{"formula": "AlNbO4(001)/Bi2Se3(0001) junction", "xc": "r2SCAN+rVV10", "work of separation [J/m²]": 0.28, "shortest distance across [Å]": 3.13, "interface dipole [eV]": -0.04}
{"formula": "Sb(0001) on MoC(10−11) (tungsten carbide structure)", "xc": "r2SCAN+rVV10", "work of separation [J/m²]": 1.40, "work of adhesion (at most twice the metal's surface energy) [J/m²]": 0.60, "contact angle [degrees]": 0, "spacing [Å]": 2.60}
{"formula": "Cmcm LaRh(111) on Fddd RuGa2(111)", "xc": "r2SCAN+rVV10", "shortest distance across [Å]": 2.42, "interface dipole [eV]": -1.84}
{"formula": "ScNiGa2/InP(110) metal-semiconductor junction", "xc": "r2SCAN with HSE06 band edges", "remark": "this method failed its lab check", "electron barrier [eV]": 0.14, "hole barrier [eV]": 1.19}